Calculated properties

r2SCAN run on LaCo4Ge4 (I4/m, tetragonal) (remark: metallic, and in good metals electrons carry most of the heat) finished: B/G = 2.27, longitudinal sound velocity = 4.80 km/s, transverse speed of sound = 2.53 km/s, average speed of sound = 2.83 km/s, Debye temp. = 337 K, minimum lattice thermal conductivity = 0.88 W m-1 K-1
r²SCAN+rVV10 run on LiBaUSe3 (P21/m, monoclinic) finished: shortest Li–Se bond length = 2.53 Å, shortest U–Se bond length = 2.92 Å, shortest Ba–Se bond length = 3.30 Å
r²SCAN+rVV10 run on Sr2PtBr8 (C2/m, monoclinic) finished: calculated lowest direct bandgap = 1.62 eV, calculated band gap with SOC = 1.48 eV
r²SCAN+U run on Na3NiGa2O6 (C2/m, monoclinic) finished: total magnetic moment per atom = 0.00 μ_B/atom
r2SCAN run on La2Ag3Al5 (P-4m2, tetragonal) finished: mean atomic volume = 21.6 Å³/atom
HSE06 run on SrCoPuO6 (P-31c, trigonal) finished: magnitude of the largest Pu magnetic moment within atomic spheres = 1.35 μ_B, magnitude of the largest O magnetic moment within atomic spheres = 0.10 μ_B
r²SCAN+rVV10 run on Na3Pr2NdSe6 (C2/m, monoclinic) finished: mean atomic volume = 27.2 Å³/atom
r²SCAN+U run on ZrVO4 (I41/a, tetragonal) finished: effective density of states in the valence band at 300 K = 6.5e+19 cm^-3, VB1–VB2 splitting in the spin channel of the VBM = 0.47 eV, absolute energy difference between the majority- and minority-spin VBMs = 2.12 eV